Calculations on the (001) facet of CrSbS3 (chromium antimony trisulfide) (#62) (18.8 Å film) with DFT-HSE06 yield an electron affinity (EA) of 4.06 eV. Calculations on neutral H at an interstitial site in ordered Ba0.5Sr0.5Zn (#123) (32-atom cell) with r²SCAN+D4+SOC yield a density of states within about 0.4 eV of the Fermi energy of 0.706 states/eV per atom.